DFT results

Task: estimate the DFT (PBEsol) result for NiCuIn$_{4}$ [P4/mmm, tetragonal] (at 3 gigapascals).
Answer: V/N 19.1 Å³/atom